Mo/BP (110) Schottky contact by DFT-r2SCAN → specific interface energy γ_i 1.83 J m-2
Be on ZnTe(001) by DFT-r2SCAN → specific interface energy γ_i 1.54 J m-2
Sr/AlSb (110) Schottky contact by DFT-r2SCAN → specific interface energy γ_i -1.79 J m-2
Yb/Cd₂SeTe (001) Schottky contact by DFT-r2SCAN → specific interface energy γ_i -3.45 J m-2